Calculated properties

Within r²SCAN, monoclinic Mn2Al3Si2(1 1 1) surface in Cm is found to have a surface formation energy of 1.32 J m⁻².
Within r²SCAN, monoclinic Fe13Co2(1 0 -1) surface in C2/m is found to have an E_vac − E_F of 4.04 eV.
Ba2PBr in R-3m was studied in r2SCAN+rVV10, where its shear modulus G equals 18 GPa and its elastic modulus equals 45 GPa.
Within r²SCAN, rhombohedral Zr2Cu2Be15 in R-3m is found to have a shear modulus G of 130 GPa and an elastic modulus of 296 GPa.